First-principles data

Compound; Space group; Method; d ln M/d ln V; Bulk modulus [GPa]
Ni4Ti5V; Pmma, #51; r2SCAN; 1.99; 152
Al2HfSc; Cmmm, #65; r2SCAN; 1.88; 98.2
La3Mg2; I4/mmm, #139; r2SCAN; 1.60; 30.2
BaGaPdSr; R3m, #160; r²SCAN+rVV10; -3.93; 17.2
HfMn2Ni9; P4/mmm, #123; r2SCAN; 0.85; 186
BaP2V2; I4/mmm, #139; r2SCAN; 2.89; 72.2
TiCoGe; P-62m; r2SCAN; 2.13; 166
FeMo5Ta6; Immm, #71; r2SCAN; 5.77; 227